DFT results

HSE06-D3//r2SCAN+rVV10 run on Pt(MeCp)Me3 adsorbed on bare Ge(100), with buckled dimers (p(2×2)), coverage 0.78 per nm², reacted: split into PtC8H13 (on Ge) and CH3 (on Ge), 1 Pt-C bond opened (remark: the same calculation in r2SCAN+rVV10 missed its lab check; other products may be lower) finished: ΔE_ads, reactive, from the gas phase (exothermic < 0) = -3.02 eV
r2SCAN+rVV10 run on zinc blende GaN with Sr on 16.7% of the cation sites and Zr on 16.7% of the cation sites, stress-free, one quasi-random Ga32Sr8Zr8N48 cell finished: crystal volume per cation-sublattice site = 26.55 Å3
r2SCAN+rVV10 run on interstitial N at the coincidence interface of Al3Sc(111) with two sheets of graphene, most stable interstitial site, one solute atom per 0.87 nm², matched at 3:16 surface cells, rotated by 30°, graphene strained by 1.8% and 1.8% (remark: not checked against measurements; an idealized interface, with no sites tried inside the graphene) finished: E_seg relative to a bulk Al₃Sc interstitial site (negative = bound) = -0.61 eV
rev-vdW-DF2 run on MoF₂/β-Mo₂N(001) (mixed Mo/N termination) (remark: this method missed its lab check) finished: formation energy E_f with respect to solid molybdenum and gaseous HF and H₂ = -1.83 eV
r2SCAN ΔSCF run on amorphous indium-zinc oxide (1:1 In:Zn), O atom (neighbours Zn at 1.96 Å (which has 4 O), In at 2.12 Å (5 O), In at 2.13 Å (5 O), In at 2.23 Å (5 O); 3.53 Å from the defect) at an O vacancy (charge +2; the missing O was bonded to 4 In; nearest metals In at 1.8 Å, In at 2.3 Å, In at 2.7 Å, In at 2.7 Å and In at 3.4 Å) (remark: not checked against measurements; a learned potential made the glass; the structure isn't a minimum in HSE06; includes a lasting rearrangement of the glass; without the cell's charged background, about 0.2 eV higher per unit of positive charge) finished: ΔBE(O 1s) relative to the O mean in the defect-free film = 0.39 eV
r2SCAN+rVV10 run on SiH3(NMe2)/Pt(111) adsorption system with no coadsorbates, coverage 0.94 per nm², reacted: split into SiC2H6N (on Pt) and 3 × H (on Pt), 3 Si-H bonds opened finished: adsorbate Bader charge (all original atoms) = 1.53 e, work function shift upon adsorption = -1.26 eV
LDA on rescaled PBEsol geometries run on CoSi₂, close-packed step with a triangular microfacet (type B) between (111) terraces, fluorite structure, unreconstructed, full Si-Co-Si trilayer termination, stoichiometric single-layer step on vicinal (110), terrace width 4.3 Å, most stable edge in PBEsol at midpoint chemical potentials, lowest-coordinated edge atom 6-fold Co (remark: the same calculation in r2SCAN+rVV10 missed its lab check) finished: step energy per repeat unit along the edge = 751 meV, formation energy per unit length of step edge = 200.9 meV/Å
rev-vdW-DF2 run on ring ligand loss from adsorbed Mo(cyclo[CCHCHCHCHCH]) to give Mo* and cyclo[CCHCHCHCHCH]* on the Si termination of Mo₃Si(110) (remark: this method puts whole depositions too far uphill) finished: energy change of the surface reaction, each species adsorbed on its own = 1.49 eV
rev-vdW-DF2 run on reaction MoH2(EtCp)2* → MoH2(cyclo[C(CHCH3)CHCHCHCH])(EtCp)* + H* on Mo(110) (remark: this method puts whole depositions too far uphill) finished: energy change of the surface reaction, each species adsorbed on its own = -0.75 eV
scalar-relativistic ωB97M-V run on pair of neutral Ca and Zn atoms in vacuum, lowest state identified, spin-unrestricted SCF (remark: unlike r2SCAN's) finished: number of spin-up minus spin-down electrons with the atoms 0.3 Å apart = 0.00, number of spin-up minus spin-down electrons with the atoms 2.4 Å apart = 0.00
r2SCAN run on an N dangling bond (backed by three Ga) with added H near the interface of Al2O3 on GaN(0001), 1.3 Å into the GaN from interface 2, the N face, (000-1), of GaN against Al2O3 (remark: one site in one model; a lower structure may be missing; not checked against measurements) finished: energy change upon passivation, with atoms supplied by or released as H₂ molecules and the Fermi energy at the center of the GaN bandgap (negative when exothermic) = -2.07 eV
r2SCAN run on amorphous In-Ga-Zn oxide (In:Ga:Zn = 4:2:3), O atom (bonded to 3 In and 1 Zn; 3.00 Å from the defect) at an O vacancy (charge 0; the missing O was bonded to 1 In, 1 Ga and 1 Zn; nearest metals Ga at 1.5 Å, In at 1.7 Å, Zn at 2.3 Å, In at 3.2 Å and Zn at 3.4 Å) (remark: such values missed their lab check; a learned potential made the glass) finished: C_Q(¹⁷O) = 1.05 MHz, asymmetry parameter of the nuclear quadrupole interaction = 0.48
a mean-field microkinetic model on rev-vdW-DF2 (worse than guessing on published processes) run on thermal ALD of Ru on Ru(0001) from Ru(cymene)(chd), then NH3, then H2, doses: 10 Pa for 2 s then 100 Pa for 10 s then 100 Pa for 10 s, with 5 s purges, chd: 1,3-cyclohexadiene, cymene: p-cymene (remark: this model missed its lab check; the model has no sink for the precursor's carbon, so any that stays limits growth; no growth of Ru, with solid C favoured; that may be false, as this functional puts deposition too far uphill; not yet steady) finished: net growth per cycle (GPC) of Ru at 100 °C = 0.046 atoms/nm²
rev-vdW-DF2 run on reaction Cu(hfac)(vtms)* → Cu(hfac)* + vtms* on Al-terminated θ-CuAl2(001) precovered with 5.5 CH3 per nm², 1.83 nm² cell, hfac: hexafluoroacetylacetonate, vtms: vinyltrimethylsilane, SiC5H12 (remark: the saddle has no imaginary mode on a rigid slab; the surface itself rearranges; the layer rearranges into a higher form than its reference, and a lower one may exist; further bonds break past the saddle) finished: copper-carbon distance in the activated complex (bond being broken) = 3.49 Å, ZPE(TS) − ZPE(reactant state) = -0.06 eV
r2SCAN+rVV10 run on α-cristobalite SiO₂(101) surface with 4.9 single silanol groups per nm², band of the rock of CH3 bonded to N (the 3rd highest in wavenumber of 5 such; 2 modes per cell) at the reacting site after the step O-H* + SiMe2(NMe2)2 → O-SiMe(NMe2)2* + CH4, lateral cell size 1.6 nm² (remark: such values missed their lab check in r2SCAN+rVV10; the product may have lower forms) finished: harmonic vibrational frequency of the band's lowest mode = 1165 1/cm, harmonic frequency ω of the band's highest-frequency mode = 1175 1/cm
transition-state theory on HSE06-D3(BJ)//r2SCAN+rVV10 with a ωB97M-V cluster correction run on Si(100)-(2×1):F with one F per dimer atom, etch step (*Si)2(*SiF)SiF + HCl(g) → (*Si)2SiClF + *SiHF (HCl breaking the Si-Si dimer bond), periodic slab with a lateral area of 1.18 nm² (remark: r2SCAN+rVV10 missed its lab check on barriers) finished: log10 of the rate of passage through the TS in s⁻¹ per free site from the gas-phase reactant at 1 Torr and 25 °C = -21.5, log10 of the rate of passage through the TS in s⁻¹ per free site from the gas-phase reactant at 1 Torr and 250 °C = -11.1, log10 of the rate of passage through the TS in s⁻¹ per free site from the gas-phase reactant at 1 Torr and 600 °C = -5.4, log10 of the forward rate constant (s⁻¹) at 25 °C, starting from the adsorbed reactant = -15.0, log10 of the forward rate constant (s⁻¹) at 250 °C, starting from the adsorbed reactant = -3.6
PBEsol on rescaled r2SCAN geometries run on Os (P6₃/mmc), unsupported 0.47-nm-thick nanosheet with (10-10) faces, made, 4 atomic planes, both surfaces ending in Os 0.79 Å above the adjacent plane as cut finished: Fermi-level DOS per atom = 1.13 states/(eV atom)
scalar-relativistic r2SCAN run on pair of neutral Mg and Xe atoms in vacuum, putative electronic ground state finished: energy of the next electron configuration found above the lowest at 0.4 Å separation = 0.34 eV, energy of the next electron configuration found above the lowest at 0.45 Å separation = 0.25 eV, energy of the next electron configuration found above the lowest at 0.5 Å separation = 0.27 eV, energy of the next electron configuration found above the lowest at 0.6 Å separation = 0.62 eV, energy of the next electron configuration found above the lowest at 0.7 Å separation = 0.69 eV, energy of the next electron configuration found above the lowest at 0.8 Å separation = 0.29 eV
r2SCAN+rVV10 run on monoclinic (P21/c) Hf₀.₅Zr₀.₅O₂ with Y on 6.25% and Ti on 3.12% of cation sites and compensating vacancies on 1.56% of O sites, relaxed lattice parameters and positions (zero stress), one Zr₁₅Hf₁₄Y₂TiO₆₃ SQS, no configurational averaging (remark: not checked against measurements) finished: ⟨ε_∞⟩ = 4.70
r2SCAN run on RuAl (Pm-3m), free-standing 0.78 nm thick (111) film, 9 atomic layers, both faces Al-terminated, 300 K, current along [10-1] (remark: not checked against measurements) finished: conductance per unit width in the ballistic limit (Fermi energy shifted by -0.2 eV) = 5.85 G₀/nm, conductance per unit width in the ballistic limit (Fermi energy shifted by -0.1 eV) = 6.06 G₀/nm, conductance per unit width in the ballistic limit (Fermi energy shifted by +0.1 eV) = 5.23 G₀/nm, conductance per unit width in the ballistic limit (Fermi energy shifted by +0.2 eV) = 6.25 G₀/nm
ωB97M-V/SMD//B3LYP-D4 run on second transition state in the aqueous cleavage of the Si-Si bond of Si(OSiH3)3-SiH3 (a cluster model of silicon under its native oxide) by HF, 3 further explicit waters, etchant at 1 mol/L, associative path; at this point: Si-Si breaks finished: Wiberg index of the scissile Si–Si bond to the leaving group = 0.26, intrinsic atomic orbital (IAO) charge on the Si center = 1.88 e, leaving-silicon IAO charge = -0.17 e
LAK on r2SCAN geometries run on amorphous indium-gallium oxide (1:1 In:Ga), O atom (bonded to 1 In and 2 Ga at 1.83 to 2.10 Å), quenched, defect-free, sample ID 1 (remark: such values missed their lab check; a learned potential made the glass) finished: C_Q(¹⁷O) = 3.17 MHz
r2SCAN run on non-crystalline In–Ga–Zn oxide with [In]:[Ga]:[Zn] = 2:1:1, O atom (bonded to 2 In and 1 Zn; to 3 In and 1 Zn without the defect; 3.67 Å from the defect) at interstitial H (charge -1; as a hydroxyl; nearest metals Zn at 2.5 Å, Zn at 2.6 Å, Ga at 2.7 Å, In at 2.8 Å and Ga at 3.0 Å) (remark: not checked against measurements; a learned potential made the glass; the structure isn't a minimum in HSE06; metals trap two of the electrons, and in HSE06 such forms are almost never as stable as charge +1; includes a lasting rearrangement of the glass; without the cell's charged background, about 0.2 eV higher per unit of positive charge; with the core hole its sign may differ) finished: initial-state ΔBE(O 1s) vs. the O mean in the defect-free film = -0.46 eV, O 1s BE shift (initial state only, same atom, defective minus pristine) = -0.21 eV
ωB97M(2)//PBE0-D3(BJ) run on the gas-phase reaction GeMe2Cl2 → GeMe2Cl + Cl finished: bond dissociation enthalpy at 298 K = 420.3 kJ/mol
r2SCAN+rVV10 run on free-standing (101) slab of polar orthorhombic (Pca21) HfO₂ with 8 cation layers, top and bottom surfaces each losing 1 O per 36 Å² cell and gaining 2 F per O lost, polar direction c (remark: not checked against measurements; it may have no barrier to the lower form; only metastable) finished: mean bond length of F bound to 1 cation (at the polarization's negative face) = 1.90 Å, mean Bader charge of F bound to 1 cation (at the polarization's negative face) = -0.69 e, average metal–oxygen bond distance for O bonded to 3 cations at the negatively poled surface = 2.09 Å, mean atoms-in-molecules (AIM) charge per O atom bonded to 3 cations at the negative (P−) polar face = -1.30 e
rev-vdW-DF2 run on AlN(10-10), with one NH2 on each top Al and one H on each top N, band of the bend of NH bonded to three Al (the 3rd highest in wavenumber of 3 such; 2 modes per cell) at the reacting site after the step N-H* + HfCl4 → N-HfCl3* + HCl, 0.9 nm² cell (remark: the product may have lower forms) finished: intensity-weighted mean harmonic frequency = 914 1/cm
r2SCAN run on CSi (F-43m), nitrogen on a silicon site at a coherent twin boundary (CTB) on (111), rotation twin, q = +1 (remark: not checked against measurements) finished: dopant segregation energy at the site closest to the fault plane, taken from the side of the polar fault with the lower dopant energy, negative values meaning segregation is favored = 0.142 eV, dopant segregation energy at the most favorable site near the fault, taken from the side of the polar fault with the lower dopant energy, negative values meaning segregation is favored = 0.004 eV
r2SCAN+rVV10 run on anatase TiO₂:Dy,F (1 Dy replacing Ti, 1 F replacing O, 8-formula-unit cell), most stable configuration found, fully relaxed cell, Cm symmetry, parent anatase axes a ≤ b (remark: this method missed its lab check; the anatase cell is probably only metastable; the cell is polar, so this may be a frozen ferroelectric's response) finished: a-axis soft-mode frequency = 134 1/cm, soft-mode frequency (E ∥ b) = 43 1/cm, soft-mode wavenumber along c = 343 1/cm, fractional soft-mode contribution to ε_ion along a = 0.11, fraction of the b-axis ionic permittivity due to the soft mode = 0.13, relative weight of the soft mode in the phonon part of the permittivity (E ∥ c) = 0.11
LC-ωPBE-D3(BJ)/SMD//B3LYP-D4 run on aqueous cleavage of the Ga-O bond of Ga(OH)2(H2O)-OZn(OH)(H2O)2 (a cluster model of an oxide of In, Ga, Zn or Sn, such as IGZO or ITO) by HF with H3O⁺, 1 M pre-complexed etchant, +3 explicit H2O, new metal-ligand bond forms first (remark: this method missed its lab check; includes the metal's uptake of water; the metal may hold too few waters; forms with a further bridge, which can be much lower, were left out) finished: ΔG of the reactant complex vs. separated reactants (25 °C) = -63.8 kJ/mol, Gibbs free energy change at 25 °C from the separated reactants to transition state 1 (Ga-F bond-forming step) = -32.5 kJ/mol, Gibbs free energy of the intermediate (bond intact, new non-water ligand on the metal) relative to the separated reactants at 25 °C = -86.3 kJ/mol, G(TS2) − G(separated reactants) for Ga–O bond breaking with H transfer at 25 °C = -24.6 kJ/mol, Gibbs free energy of the product complex relative to the separated reactants at 25 °C = -74.0 kJ/mol
r2SCAN+rVV10 run on atomic O adsorbed on Si0.5Ge0.5(100)-(2×1), with one H on each dimer atom, coverage 0.82 per nm² (remark: one random arrangement of the alloy; a bond of the surface opens) finished: slab deformation energy = 1.17 eV, interaction energy of the strained adsorbate and surface in the distortion/interaction analysis = -7.60 eV, nonlocal correlation contribution to the adsorption energy (dispersion) = -0.06 eV, change in zero-point vibrational energy on adsorption = 0.09 eV, maximum harmonic frequency of the adsorbate = 985 1/cm
LAK with a full core hole on r2SCAN geometries run on InGaZnO₄ in the amorphous phase, O atom (neighbours Ga at 1.83 Å (which has 4 O), Ga at 1.87 Å (4 O), In at 2.17 Å (6 O)), melt-quench model no. 7, without defects, 1 eV smearing, energy calibration from the experimental ZnO peak position (remark: not checked against measurements; a learned potential made the glass) finished: O K-edge absorption intensity at the top of peak 1 of 3 (as a cross section) = 0.93 Mb, O K-edge XANES peak height (absolute cross section, 2nd of 3 peaks) = 0.49 Mb, oxygen K-edge X-ray absorption cross section at peak 3 of 3 = 0.39 Mb
rev-vdW-DF2 run on loss of one I atom from adsorbed SiH₃I to the Co/Si-terminated CoSi(100) surface, leaving SiH₃* and I* (remark: this method missed its lab check; it probably has a faster way to split) finished: transition-state energy relative to the adsorbed reactant = 0.28 eV, apparent activation energy relative to the gas-phase reactant = -1.76 eV